Computed values

[r²SCAN] ordered Hg0.25Zn0.75S0.75Se0.25 in P3m1, Al replacing Zn (site 6 of 6), 1 of 18 replaced: unit cell dimension a = 3.946 Å, lattice parameter c = 26.18 Å, average distance from the dopant site to its 4 nearest neighbors = 2.306 Å, volume change per atom = 0.964 %
[r²SCAN] LaCuO3 in Ama2, Zr replacing La, 1 of 8 replaced: unit cell dimension a = 5.399 Å, b-axis length = 12.67 Å, lattice parameter c = 3.950 Å, average distance from the dopant site to its 8 nearest neighbors = 2.269 Å, volume change per atom = -2.866 %